Within DD-PBE0 on r²SCAN geometries, an Co atom inserted into amorphous Y2Si2O7 (EF = (E_VBM + E_CBM)/2) (remark: not checked against measurements; a learned potential made the glass) is found to have an equilibrium charge state of 2 e. Ni interstitial at the Si-core 90° basal Shockley partial dislocation in hexagonal C1 Si1 (space group P6_3mc, #186) (4H polytype, Burgers vector 1/3⟨1-100⟩, line along ⟨11-20⟩, glide plane (0001), core structure: glide set, with the single-period reconstruction, one defect per 12.3 Å of line) was studied in HSE06 on r²SCAN geometries (remark: not checked against measurements), where its ground-state charge of the core-segregated defect with EF at the middle of the band gap equals 0.00 e, its equilibrium charge state q in the bulk for EF = E_VBM + Eg/2 equals 0.00 e, its core-site defect level (+2/+1) above bulk Ev equals 1.18 eV, its core-site defect level (+1/0) above bulk Ev equals 1.25 eV, its core-site defect level (0/-1) above bulk Ev equals 2.27 eV and its Fermi level above the bulk VBM at which the defect in the bulk changes between charge states +2 and +1 equals 0.38 eV.